Calculated properties

Calculations on V_O with 2 added F near the m-HfO2(001)/a-SiO2 interface (0.6 Å into the amorphous SiO2 from interface 1) with HSE06 (remark: one site in one model; this method missed its lab check) yield an isotropic Hf-177 hyperfine coupling of the atom with the most spin (charge state -1) of -46.9 MHz.